Simulation summary

* Ag [Fm-3m], substitutional Re on the Ag site at the 1/2⟨110⟩ edge dislocation, Burgers vector 1/2⟨110⟩, line along ⟨112⟩, glide plane (111), one defect per 9.9 Å of line: r2SCAN on PBEsol geometries (remark: this method missed its lab check; only the best place tried, as it's hardly bound or is repelled) binding energy to the dislocation (positive = attractive) -0.03 eV